We ran r2SCAN+rVV10 on r2SCAN geometries on an extra Ru atom in methyl-doped organosilicate glass (SiCOH) at one CH3 to three Si (charge -1, Fermi level at mid-gap, mean over cells' lowest sites) (remark: not checked against measurements; the glass is a bond-switching model) and found that its solution energy with respect to elemental bulk Ru is 6.12 eV and its solution energy relative to a free Ru atom is -0.55 eV.
When the formation of HCOO* and H* from HCOOH* on the Ru(0001) slab with EtCp preadsorbed at a surface density of 1.3 nm⁻² (1.59 nm² cell) is calculated with harmonic transition-state theory on r2SCAN+rVV10//rev-vdW-DF2 (remark: the same calculation in rev-vdW-DF2 missed its lab check on clean surfaces' barriers), the log₁₀ of the forward rate constant kf (s⁻¹) at 200 °C is 12.8, the log₁₀ of the forward rate constant kf (s⁻¹) at 300 °C is 12.8, the log₁₀ of the forward rate constant kf (s⁻¹) at 400 °C is 12.8 and the log10(k_rev/s⁻¹) at 300 °C, per site at unit coverages is 0.4.